First-principles data

According to r2SCAN, V_O near the a-La2O3/a-HfO2 interface (0.5 Å into the amorphous HfO2 from interface 1) (remark: one site in one model; shallow levels aren't counted; a lower structure may be missing) has a stable charge state at the VBM of amorphous La2O3 of 2 e and a most stable charge state when EF lies at the CBM of a-La2O3 of -1 e. According to TASK, oxygen vacancy with 2 incorporated hydrogen atoms near the interface of amorphous La2O3 on amorphous SiO2 (0.5 Å into the amorphous La2O3 from interface 1) (remark: one site in one model; shallow levels aren't counted; the passivant doesn't stay bonded at the defect; includes a wider rearrangement of the stack; its depth differs with its charge) has a stable charge state at the VBM of amorphous La2O3 of 4 e and a most stable charge state when EF lies at the CBM of a-La2O3 of 0.00 e.